Compound & Space group & Case & Functional & Remark & Result \\
\hline
CuC$_{3}$NH$_{4}$I & P-1, No. 2 & copper monovacancy, host decomposition products as atomic reservoirs & r²SCAN+rVV10 with HSE06 band edges & - & formation energy (charge 0, Fermi level at VBM) 1.31 eV; formation energy (charge -1, Fermi level at VBM) 1.61 eV \\
double perovskite Ba$_{2}$DySbO$_{6}$ & - & barium monovacancy, at the defect's most favorable μ limit & r²SCAN with HSE06 band edges & further charges may be stable & formation energy (charge +2, Fermi level at VBM) 4.56 eV; formation energy (charge -1, Fermi level at VBM) 4.70 eV; formation energy (charge -2, Fermi level at VBM) 5.50 eV \\